Simulation summary

According to transition-state theory on rev-vdW-DF2//r2SCAN+rVV10, the reaction O-AlMe(OiPr)* + NH3 → O-Al(NH2)(OiPr)* + CH4 (co-reactant's ligand exchange; following O-H* + AlMe2(OiPr) → O-AlMe(OiPr)* + CH4; the grafted Al is bonded to one O and one OH of the surface) on hydroxylated α-cristobalite SiO$_2$(101) with 4.9 single silanols per nm² (cell cross-section 1.63 nm² parallel to the surface) (remark: r2SCAN+rVV10 missed its lab check on barriers) has a log10 of the reaction rate per free site in s⁻¹ from the gas at 1 Torr and 100 °C of -7.3, a log10 of the reaction rate per free site in s⁻¹ from the gas at 1 Torr and 200 °C of -5.2, a log10 of the reaction rate per free site in s⁻¹ from the gas at 1 Torr and 300 °C of -3.8, a log10 of the reaction rate per free site in s⁻¹ from the gas at 1 Torr and 400 °C of -2.8, a log10(k/s⁻¹) from the adsorbed state at 100 °C of -6.4 and a log10(k/s⁻¹) from the adsorbed state at 200 °C of -2.3.

At the transition-state theory on RPBE//r2SCAN+rVV10 level, the reaction SiH4(g) → SiH3* + H* (dissociative adsorption) at the two atoms of the upper terrace's last dimer (bare Si and bare Si) on otherwise H-covered Si(001)-2×1 with rebonded SB steps (4.73 nm² cell) (remark: r2SCAN+rVV10 missed its lab check on barriers) shows a log10 of the reaction rate per free site in s⁻¹ from the gas at 1 Torr and 400 °C of 0.0, a log10 of the reaction rate per free site in s⁻¹ from the gas at 1 Torr and 600 °C of 0.6, a log10 of the reaction rate per free site in s⁻¹ from the gas at 1 Torr and 800 °C of 1.1 and a log10 of the reaction rate per free site in s⁻¹ from the gas at 1 Torr and 1000 °C of 1.5.